- ordered Sn0.4Si0.6 (I-4m2), neutral Sn on the Si site (Sn_Si) (site 1 of 3), supercell of 30 atoms: HSE06 hybrid DFT calculated largest energy gap near the Fermi level 0.526 eV, calculated E_gap (HOMO-LUMO) 0.526 eV